Calculated properties

According to r²SCAN ΔSCF on r²SCAN+rVV10 geometries, a surface Si atom (bonded to Cl and 2 Si, and to O of the adsorbate; 1.9 Å below the adsorbate-free surface's top heavy atom) beside reacted HCOOH (inserted into a surface Si-Si bond) on Cl/Si(100)-(2×1) (1 ML, one Cl per dimer atom) (coverage = 0.85/nm2) (remark: other products may be lower) has an EB(Si 2p3/2) (adsorbate-free surface E_vac = 0, calibrated to one experimental line) of 106.48 eV, a Si 2p3/2 binding energy shift relative to the substrate peak of 1.56 eV, an initial-state Si 2p3/2 chemical shift referenced to the substrate signal of 0.99 eV and a relaxation contribution to the Si 2p3/2 chemical shift with respect to the substrate peak of 0.57 eV. At the HSE06 ΔSCF on r²SCAN+rVV10 geometries level, a Si atom (in C2H8NSi; bonded to 2 H and N, and to O of the surface) of the adsorbed product of the step O-SiH2(NEt2)* → O-SiH2(NHEt)* + CH2=CH2 (earlier: SiH2(NEt2)2 binds at O-H and loses NEt2 as HNEt2) on (101)-oriented α-cristobalite SiO2 with a single-silanol surface concentration of 4.9 × 10¹⁴ cm⁻² (coverage = 0.61/nm2) (remark: its lab check passed, but had no case like this; the product may have lower forms) shows an EB(Si 2p3/2) (adsorbate-free surface E_vac = 0, calibrated to one experimental line) of 107.52 eV and a Si 2p3/2 binding energy shift relative to the substrate peak of -1.17 eV.